| crystal | space group | method | calculated energy band gap [eV] |
|---|---|---|---|
| rhombohedral F6RbSb | R-3 | HSE | 7.76 |
| tetragonal Ba2CuIrN2 | P42/mnm | r²SCAN | 0.00 |
| rhombohedral B2Ge3O6 | R-3c | DD-r2SCANH with spin-orbit coupling | 5.31 |
| SrAl2GeO6 | Cmcm | r²SCAN | 5.00 |
| monoclinic Br2Pd | C2/c | r2SCAN+rVV10 | 0.76 |
| Cs2SnBiAs | Ima2 | r²SCAN | 0.89 |
| monoclinic Cl4PbSn | P2/m | G0W0 with spin-orbit coupling | 3.66 |
| tetragonal Al2GaLi3O6 | P43212 | HSE | 6.01 |
| monoclinic Li2NaNbSe4 | C2 | QSGW | 2.58 |
| CsAgTe | Pmma | G0W0 with spin-orbit coupling | 2.79 |
| CsSn2Cl5 | I4/mcm | r2SCAN+rVV10 | 3.25 |
| ScTeI | Pmmn | G0W0 with spin-orbit coupling | 1.72 |